Calculated properties

Q: What does BLYP give for Ti3Pt (Pm-3n) (+3% shear strain between [001] and [110])?
A: The density of states within about 0.2 eV of the Fermi level is 1.375 states/eV per atom, the energy relative to the unstrained cell is 1.712 meV/atom and the shear stress is 1.227 GPa.

Task: estimate the HISS+SOC result for YScC (P2/m) (+2.4% uniaxial strain along [010]).
Answer: density of states within about 0.2 eV of the Fermi level 0.294 states/eV per atom, energy relative to the unstrained cell 6.335 meV/atom and uniaxial stress, positive in tension 4.205 GPa

Q: What does AM05+SOC give for Co$_{2}$Ga$_{3}$ (P-3m1)?
A: The density of states within about 0.2 eV of the Fermi level is 0.833 states/eV per atom.

Task: estimate the PBEsol result for Pt$_{2}$AgAu (P2/m) (-1% biaxial strain in the (001) plane).
Answer: density of states within about 0.2 eV of the Fermi level 0.460 states/eV per atom, mean Fermi velocity 6.703 10⁵ m/s, energy relative to the unstrained cell 3.522 meV/atom and mean in-plane stress, positive in tension -3.956 GPa